Calculated properties

[r2SCAN+D3(BJ)] ZrS3 (Cmcm, no. 63), under uniaxial strain of +1% in the [001] direction: atomic volume = 21.3 Å³/atom
[GGA-PBEsol] VMoPt14 (Imm2, no. 44): atomic volume = 14.9 Å³/atom